orthorhombic Sc<sub>3</sub>CuO [Cmcm], at 3 GPa / PBEsol / density of states within about 0.2 eV of the Fermi energy: 0.853 states/eV per atom